[HSE06] hexagonal barium bromide [P-62m, hexagonal]: calculated bandgap energy = 5.01 eV
[PET-OMat-S (machine-learned potential)] Sn2Pd4La [I4/mcm, tetragonal]: second-order elastic constant C11 = 133.1 GPa, second-order elastic constant C12 = 100.3 GPa, second-order elastic constant C13 = 98.96 GPa, second-order elastic constant C33 = 153.1 GPa, second-order elastic constant C44 = 33.14 GPa
[HISS] CdKFCl2 [P21/m, monoclinic]: calculated max. energy gap near EF = 6.051 eV, calculated electronic gap between occupied and empty levels = 6.051 eV
[HSE06] Y2Ni2Sn, (010) film, about 11 Å thick, with Au for the outermost Ni: work function φ = 4.08 eV